Simulation summary

## Sn$_{6}$InCu (R$\bar{3}$, No. 148), uniaxially strained by -3.6% along [1$\bar{1}$00]
r2SCAN results
remark: doubtful
lattice constant c: 15.27 angstrom
ρ: 7.047 g/cm3
mean nearest-neighbor separation: 2.707 angstrom
distance from copper to the closest atom in its first coordination shell: 2.610 angstrom
longest Cu bond length in the first coordination shell: 2.812 angstrom

## Cu$_{2}$ScO$_{4}$ (I4$_{1}$/a, No. 88), lattice fixed to that of GdCu$_{2}$O$_{4}$
MACE-MPA-0 (machine-learned potential) results
bulk modulus B$_{0}$: 91 GPa

## ScGaGe (Cmcm)
HSE06 results
N(E) within ~0.2 eV of E$_{F}$: 0.303 states/eV per atom
VRH shear modulus G: 41.55 GPa
modulus of elasticity (Hill average): 107.5 GPa
Poisson's ratio ν$_{H}$ in the Hill approximation: 0.294
isotropic aggregate V$_{P}$: 4.993 km s⁻¹
S-wave velocity of the polycrystalline material: 2.698 km s⁻¹

## C$_{14}$H$_{4}$S$_{12}$ (P$\bar{1}$, No. 2), under biaxial strain of +2.4% in the (010) plane
LDA results
electron effective mass: 2.44 m0

## SnRaCl$_{6}$ (R$\bar{3}$, No. 148)
r2SCAN results
bulk modulus B$_{0}$: 24 GPa

## ZrCaSiGeO$_{7}$ (P1, No. 1), under biaxial strain of -1.6% in the (001) plane
PET-OMat-S (machine-learned potential) results
elastic strain energy: 4.449 meV atom⁻¹
average in-plane stress (tensile positive): -3.376 GPa

## NiMgC$_{2}$ (P4/nmm, No. 129)
r2SCAN results
bulk modulus B$_{0}$: 152 GPa

## SnSe (I4/m), at 2 GPa
vdW-DF-cx results
theoretical energy gap: 0.58 eV
experimental value: SnSe (phase not stated) at ambient pressure: band gap = 0.9 eV (indirect, bulk)

## MoSrS$_{4}$ (I4$_{1}$/amd, No. 141), under biaxial strain of +1.5% in the (001) plane
HSE06 results
theoretical smallest direct gap: 1.956 eV
hole effective mass (harmonic mean over directions): 1.897 m0
elastic strain energy: 1.207 meV atom⁻¹
average in-plane stress (tensile positive): 0.554 GPa

## Ag$_{2}$Au$_{5}$V (I4/mmm, No. 139)
GAM results
N(E) within ~0.2 eV of E$_{F}$: 0.696 states/eV per atom
spin polarisation near the Fermi level: 53.60 %
largest on-site spin moment: 2.467 μ_B

## CuCo2Sn2 (Pmma), -0.8% biaxial strain in the (100) plane
optB88-vdW results
net spin moment: 0.10 μB/atom

## NiCoRu$_{6}$ (Pm$\bar{3}$, No. 200)
PBEsol results
R(589 nm): 76.14 %
n at 589 nm: 2.122
Im(ñ) at 589 nm: 5.082
n at 193 nm: 0.733
Im(ñ) at 193 nm: 2.461

## ST12 Ge
HSE06 results
strong optical absorption onset E$_{onset}$ at 10 μm⁻¹: 1.621 eV
R(589 nm): 55.55 %
n at 589 nm: 6.274
Im(ñ) at 589 nm: 1.886
n at 193 nm: 0.993
Im(ñ) at 193 nm: 2.699
experimental value: Ge (Fd-3m): refractive index = 4.1 (infrared)

## FeV$_{3}$Nb$_{2}$ (R$\bar{3}$m, No. 166), ε$_{biax}$ = +1.6% in the (0001) plane, all other strains zero
SevenNet-0 (machine-learned potential) results
elastic strain energy: 9.497 meV atom⁻¹
average in-plane stress (tensile positive): 6.338 GPa

## ZnMnAgAsTe$_{4}$ (I$\bar{4}$, No. 82), lattice fixed to that of AgLiMnAsTe$_{4}$
r2SCAN results
mean nearest-neighbor separation: 2.690 angstrom
⟨d$_{NN}$⟩ (Zn site, 4-fold coordination): 2.647 angstrom

## H$_{8}$TiN$_{2}$F$_{6}$ (P$\bar{3}$m1, No. 164)
SevenNet-l3i5+D3(BJ) (machine-learned potential) results
enthalpy of formation: -1.74 eV atom⁻¹

## Zn$_{5}$Cu$_{4}$ (I4/mmm, No. 139)
vdW-DF-C09 results
N(E) within ~0.2 eV of E$_{F}$: 0.209 states/eV per atom

## SnGe8Si3 (P3m1)
PBEsol results
mean atomic volume: 22.9 Å³ per atom

## brownmillerite In$_{2}$Ba$_{2}$O$_{5}$, under biaxial strain of -0.5% in the (001) plane
PBEsol results
remark: doubtful
hole effective mass (harmonic mean over directions): 0.697 m0

## CoPt (P-3m1), +1% biaxial strain in the (0001) plane
PBEsol results
(0001) out-of-plane strain: -0.774 %

## Hf$_{2}$ScLiO$_{6}$ (R3, No. 146)
PBEsol results
low-frequency dielectric constant: 21.0

## Ni$_{2}$Co$_{2}$Ir (P4/n, No. 85)
PBEsol results
N(E) within ~0.4 eV of E$_{F}$: 1.500 states/eV per atom
spin polarisation near the Fermi level: -10.81 %
largest on-site spin moment: 1.357 μ_B

## Pt$_{3}$WTi$_{2}$ (P3m1, No. 156), under an applied pressure of 12 GPa
r²SCAN-L results
spin polarisation near the Fermi level: -3.52 %
largest on-site spin moment: 0.396 μ_B

## CO$_{2}$ (Pbcn, No. 60)
LDA results
enthalpy of formation: -1.42 eV atom⁻¹

## CsNaBr2 (P4/nmm), +1.5% biaxial strain in the (001) plane
r2SCAN results
theoretical smallest direct gap: 4.808 eV

## NiCoSi$_{2}$ (P2$_{1}$, No. 4), +1.8% shear, axes [010] and [001]
rSCAN results
N(E) within ~0.2 eV of E$_{F}$: 0.389 states/eV per atom

## NaKRbSb (P$\bar{3}$m1, No. 164)
HSE06 results
enthalpy of formation: -0.49 eV atom⁻¹

## CrTi$_{3}$Zr$_{2}$ (R$\bar{3}$m, No. 166)
r2SCAN results
ρ: 5.560 g/cm3
mean nearest-neighbor separation: 2.704 angstrom
lattice parameter along the a axis: 5.722 angstrom
lattice constant c: 11.95 angstrom
⟨d$_{NN}$⟩ (Ti site, 12-fold coordination): 2.958 angstrom

## LaRuSn (P4/nmm)
HSE06 results
enthalpy of formation: -0.67 eV atom⁻¹

## Gd$_{3}$CaSe$_{4}$ (Cmmm, No. 65)
r2SCAN results
remark: not the ground state
isotropic aggregate V$_{P}$: 4.242 km s⁻¹
S-wave velocity of the polycrystalline material: 2.382 km s⁻¹
Debye temperature derived from elastic moduli: 270.2 K

## V3Co2 (P4/mmm)
PET-OMat-S (machine-learned potential) results
lowest optical phonon frequency at Γ (imaginary shown as negative): 69.53 cm⁻¹

## Co2Ag2Cu (I4mm)
PBEsol results
enthalpy of formation: 0.17 eV atom⁻¹